Calculated properties

Formula	Space group	Case	Method	Remark	Electron band mass [m_0]
TiWO₅	C2, #5	in the HfWO₅ lattice	mBJ	-	1.86
Ba2ZrTiO6	Fm-3m	-	PBE	-	0.64
SrZrO₃	Imma, #74	-	PBEsol	-	0.54
Al₂TeSe	R3m, #160	-	LDA (VWN)	doubtful	0.38